DFT results

| crystal | theory | shortest bond from adsorbate C to surface Sc [Å] | C-C bond length within the adsorbate [Å] |
|---|---|---|---|
| Cp adsorbed on Al/Sc-terminated Al3Sc(111) | rev-vdW-DF2 | 2.53 | 1.42 |